[r²SCAN+rVV10] CuC6N2H4SCl in Ima2, #46: magnitude of CQ(N) = 2.37 MHz, max. NQR freq. (N) = 2.32 MHz, sulfur electric field gradient (Vzz) = 22.2 ×10²¹ V/m², S quadrupolar asymmetry parameter ηQ = 0.46, magnitude of CQ(S) = 37.2 MHz, max. NQR freq. (S) = 19.2 MHz
[r²SCAN+rVV10] Hg2CrTa2Se6 in C2/m, #12: magnitude of CQ(Ta) = 975 MHz, max. NQR freq. (Ta) = 209 MHz